Simulation summary

Formula & Space group & Functional & CIELAB lightness L* & a* & CIELAB yellow-blue coordinate b* & CIELAB chroma C* \\
\hline
rhombohedral Pd1 S6 Ti3 & R-3 & r2SCAN & 68 & 5 & 7 & 8 \\
orthorhombic Ca1 Y1 Zn10 & Pmmm & r2SCAN & 80 & 1 & -2 & 2 \\
tetragonal Ca1 Cu1 La2 & P4/mmm & r2SCAN & 81 & 1 & 6 & 6 \\
In2SnSiP4 & Fmm2 & r2SCAN & 68 & 2 & -2 & 3 \\